Calculations on defect complex of an oxygen vacancy and an added nitrogen atom near the a-Al2O3/a-InGaZnO4 heterointerface (1.5 Å into the amorphous InGaZnO4 from interface 1) with r2SCAN (remark: one site in one model; shallow levels aren't counted; the passivant doesn't stay bonded at the defect; the defect moves or rebonds away from this site; includes a wider rearrangement of the stack; its depth differs with its charge) yield a preferred charge state for a Fermi level at the valence band top of amorphous InGaZnO4 of 4 e and a stable charge q with the Fermi energy at the amorphous InGaZnO4 conduction-band edge of -1 e.

Calculations on near-interfacial V_O in model 2 of an amorphous SiO2/InGaZnO4 bilayer, both layers amorphous (1.2 Å into the amorphous InGaZnO4 from interface 1) with HISS (remark: one site in one model; shallow levels aren't counted; the defect moves or rebonds away from this site; a nearby site is lower; a lower structure may be missing) yield a preferred charge state for a Fermi level at the valence band top of amorphous InGaZnO4 of 2 e and a stable charge q with the Fermi energy at the amorphous InGaZnO4 conduction-band edge of 0.00 e.